First-principles data

- HInO2 in P213, Cd substituting for In, 1 in 8: optB86b-vdW net magnetic moment of the simulation cell (spin only) 0.999 μB, largest local spin magnetic moment μ$_{spin}$ 0.133 μB
- Li$_5$PS in P4/mmm, point defect C$_{P}$, 1 of 8 replaced: AM05 net magnetic moment of the simulation cell (spin only) 0.999 μB, largest local spin magnetic moment μ$_{spin}$ 0.482 μB